## LiNaTaNbSe6 [Cm], 1 + 1 superlattice
DFT (PBEsol) results
formation energy: -0.61 eV/atom

## HfZrAg2Sn4 [P4mm]
DFT (PBEsol) results
formation energy: -0.33 eV/atom

## tetragonal PtNiGe [P4/nmm]
PET-OMat-S (machine-learned potential) results
formation energy: -0.38 eV/atom

## trigonal Ti₄Ga₂GeC [P3̄m1], 1 + 1 superlattice
HSE06 hybrid DFT results
remark: doubtful: it includes the strain energy of another functional's geometry
formation energy: -0.60 eV/atom

## tetragonal Sr₂Au₃Al₄As [P4̄m2]
TM results
remark: doubtful: it includes the strain energy of another functional's geometry
formation energy: -0.52 eV/atom

## Mg3ZnS4 [P-43m]
PET-MAD-S 1.6 (machine-learned potential) results
formation energy: -1.50 eV/atom

## B31 RhSi
PET-OMat-S (machine-learned potential) results
formation energy: -0.81 eV/atom
lab value: RhSi (P213): formation enthalpy -122.17 kJ/mol

## MoWPt4Pd4 [P21/m], 2 + 2 superlattice
r2SCAN meta-GGA results
formation energy: -0.21 eV/atom